DFT results

Al-terminated Al3Ti(110) surface with one Al atom at 5.4 Å depth replaced by Rh; rev-vdW-DF2; Rh height above the topmost atoms of the clean surface: -5.38 Å; Rh off-centering distance: 0.02 Å; shortest Rh–Al distance: 2.65 Å; shortest Rh–Ti distance: 2.82 Å; Bader charge of the rhodium atom: -2.25 e; maximum displacement of the host atoms: 0.11 Å
Ti5Si3(0001) slab with one Rh atom substituted at the Ti site 1.1 Å below its Si/Ti-terminated surface; rev-vdW-DF2; Rh height above the topmost atoms of the clean surface: -1.26 Å; Rh off-centering distance: 0.13 Å; shortest Rh–Si distance: 2.46 Å; shortest Rh–Ti distance: 2.57 Å; Bader charge of the rhodium atom: -1.01 e; maximum displacement of the host atoms: 0.21 Å
substitutional Rh at the Al site 2.1 Å below the Al/Co-terminated CoAl(110) surface; rev-vdW-DF2; Rh height above the topmost atoms of the clean surface: -2.06 Å; Rh off-centering distance: 0.06 Å; shortest Rh–Co distance: 2.44 Å; shortest Rh–Al distance: 2.82 Å; Bader charge of the rhodium atom: -0.71 e; maximum displacement of the host atoms: 0.11 Å